{"compound": "Cs2PbHf2O6", "space_group": "I4/mmm", "method": "DFT-PBEsol", "crystallographic density Dx [g/cc]": 7.73}
{"compound": "ordered Cs0.5Rb0.5CrCl3", "space_group": "Cc", "method": "r2SCAN+rVV10", "crystallographic density Dx [g/cc]": 3.36, "energy above the convex hull of competing phases [meV per atom]": 11, "cohesive energy [eV atom⁻¹]": 3.56}
{"compound": "CuS", "space_group": "Fm-3m", "method": "DFT-PBE", "crystallographic density Dx [g/cc]": 5.43, "energy above the convex hull of competing phases [meV per atom]": 126, "cohesive energy [eV atom⁻¹]": 3.37, "DOS(EF) [per eV per atom]": 0.54, "experiment": "CuS (P63/mmc): density 4.6 g/cm³ (288 to 298 K), cohesive energy 670.2 kJ/mol (298.15 K, atomisation enthalpy at 298 K)"}
{"compound": "Ni5V2O10F2", "space_group": "P1", "method": "r2SCAN+rVV10", "crystallographic density Dx [g/cc]": 4.91, "cohesive energy [eV atom⁻¹]": 5.24}
{"compound": "FeO", "space_group": "I-4m2", "method": "r2SCAN+U", "crystallographic density Dx [g/cc]": 4.98, "energy above the convex hull of competing phases [meV per atom]": 69, "experiment": "FeO (wüstite, NaCl type, Fm-3m): density 5.7 g/cm³ (iron-deficient Fe1-xO)"}
{"compound": "RbCuC2", "space_group": "P42/mmc", "method": "DFT-r2SCAN", "crystallographic density Dx [g/cc]": 2.88, "energy above the convex hull of competing phases [meV per atom]": 264, "cohesive energy [eV atom⁻¹]": 4.74}
{"compound": "KNiO2", "space_group": "Pmmn", "method": "r2SCAN+U", "crystallographic density Dx [g/cc]": 3.85}
{"compound": "Cs3Ca2H7", "space_group": "I4/mmm", "method": "DFT-PBE", "crystallographic density Dx [g/cc]": 3.04, "energy above the convex hull of competing phases [meV per atom]": 5, "cohesive energy [eV atom⁻¹]": 2.18}
{"compound": "NO3Cl", "space_group": "P2_1", "method": "rev-vdW-DF2", "crystallographic density Dx [g/cc]": 1.91, "energy above the convex hull of competing phases [meV per atom]": 42}
{"compound": "LiV(PO4)F", "space_group": "P-1", "method": "r2SCAN+U", "crystallographic density Dx [g/cc]": 3.27, "energy above the convex hull of competing phases [meV per atom]": -14}
{"compound": "K3MgCo2F9", "space_group": "P4/mmm", "method": "r2SCAN+U", "crystallographic density Dx [g/cc]": 3.62, "energy above the convex hull of competing phases [meV per atom]": 2}
{"compound": "HfNbI6", "space_group": "P-62m", "system": "no spin", "method": "r2SCAN+D4", "crystallographic density Dx [g/cc]": 5.47}